First-principles data

perovskite SrTiO3 with 3 Ba for Sr in 8 formula units, one quasi-random cell, stress-free, space group Cm, pseudocubic axes a ≤ b ≤ c by r2SCAN+rVV10 (remark: this method missed its lab check; the cell is polar, so this may be a frozen ferroelectric's response; omits the quantum motion that keeps real SrTiO3 non-polar) -> soft-mode frequency along b 102 cm-1, soft-mode frequency along c 102 cm-1